Simulation summary

- Fe4CoNi3 (I4/mmm), point defect Pt_Ni (next to 2 Co, 8 Fe and 2 Ni), site fraction 1/12: PBEsol density of states within about 0.4 eV of the Fermi level 1.044 states/eV per atom, spin polarisation near the Fermi level -19.55 %, net spin moment of the cell 53.68 μB, largest spin moment on one atom 2.584 μB
- La2PdAgGe2 (P-6m2), point defect Au_Ag, with 25% gold: HSE06 (remark: doubtful) density of states within about 0.4 eV of the Fermi level 0.404 states/eV per atom
- CoNi2InSb (P-6m2), neutral point defect In_i, 30-atom supercell: r2SCAN (remark: doubtful: a missing or small moment may come from starting with too little spin, or none) density of states within about 0.4 eV of the Fermi level 0.749 states/eV per atom
- Sc4AgCu2Ga (R-3m), point defect Pd_Ag, site fraction 1/4: PBEsol density of states within about 0.4 eV of the Fermi level 0.808 states/eV per atom
- Ir3Co5Ni2 (P3m1), point defect Au_Ir (next to 9 Ir and 3 Ni), with 16.7% gold: PBEsol density of states within about 0.4 eV of the Fermi level 1.163 states/eV per atom, largest spin moment on one atom 1.819 μB
- CoCuAl3 (R3m), neutral point defect v_Al (next to 3 Co), 35-atom supercell: HSE06 density of states within about 0.4 eV of the Fermi level 0.311 states/eV per atom, spin polarisation near the Fermi level -6.02 %, net spin moment of the cell 12.99 μB, largest spin moment on one atom 1.894 μB
- A15 Nb3Ge, point defect Li_Ge, with 25% lithium: r2SCAN (remark: doubtful: the average over energy may be far from the value at the Fermi level itself, and can even change the other way) density of states within about 0.4 eV of the Fermi level 1.096 states/eV per atom
- Zr2PdGe2 (C2/m): HSE03 density of states within about 0.4 eV of the Fermi level 0.403 states/eV per atom
- D019 WIr3 (P6_3/mmc): LAK density of states within about 0.4 eV of the Fermi level 0.539 states/eV per atom
- Ni3PtAg2Cu2Al8 (Fmm2): PBEsol density of states within about 0.4 eV of the Fermi level 0.304 states/eV per atom, energy of mixing from Pt2AgCuAl4 and Ni2AgCuAl4 in the Pmm2 structure -5.130 meV/atom
- Sc3Ir2NiSn3 (P-62m), In substituting for Sn, 11.1% In: HISS density of states within about 0.4 eV of the Fermi level 0.248 states/eV per atom
- Cu17In2 (R-3m), Ni substituting for Cu (14-fold site), 1 in 34: HSE06 (remark: doubtful: this method may have relaxed the cell to another structure than the given one) density of states within about 0.4 eV of the Fermi level 0.237 states/eV per atom
- Hf4AuC2S (P-6m2): rev-vdW-DF2 density of states within about 0.4 eV of the Fermi level 0.430 states/eV per atom
- Hf5Al11 (P4mm), neutral point defect v_Al (site 4 of 7), 32-atom supercell: PBEsol density of states within about 0.4 eV of the Fermi level 0.401 states/eV per atom
- Hf2Ni (I4/mcm), point defect Cu_Ni, with 25% copper: WC density of states within about 0.4 eV of the Fermi level 1.136 states/eV per atom
- Ba4SrGaAl5 (P-6m2), neutral point defect v_Al (6-fold site), 33-atom supercell: r²SCAN+D4 density of states within about 0.4 eV of the Fermi level 0.643 states/eV per atom
- Si11C (P-4m2), point defect P_Si (site 4 of 6), site fraction 1/44: HSE06 density of states within about 0.4 eV of the Fermi level 0.111 states/eV per atom
- Ga4Al2N3As2P (R3): PBEsol density of states within about 0.4 eV of the Fermi level 0.134 states/eV per atom, energy of mixing from Ga4Al2N3P3 and Ga4Al2N3As3 in the R3 structure 3.602 meV/atom
- Cu4Pd2AuSn (Amm2): r2SCAN density of states within about 0.4 eV of the Fermi level 0.327 states/eV per atom, energy of mixing from Cu6AuSn and Pd6AuSn in the P-6m2 structure -71.30 meV/atom
- NbVMo3 (C2/c): SOGGA density of states within about 0.4 eV of the Fermi level 0.630 states/eV per atom
- AuIn3SnSb (Pmm2), point defect Ge_Sn, site fraction 1/4: r2SCAN density of states within about 0.4 eV of the Fermi level 0.461 states/eV per atom
- V4GaC3 (P6_3/mmc), point defect S_C (site 1 of 2), with 5.56% sulfur: HSE06 density of states within about 0.4 eV of the Fermi level 0.314 states/eV per atom
- Cu5Si2S7 (C2), neutral point defect N_i, 28-atom supercell: r2SCAN density of states within about 0.4 eV of the Fermi level 0.371 states/eV per atom
- PdNi5Te4Se4 (Imm2): PBEsol density of states within about 0.4 eV of the Fermi level 0.602 states/eV per atom, energy of mixing from PdNi5Se8 and PdNi5Te8 in the F-43m structure 15.26 meV/atom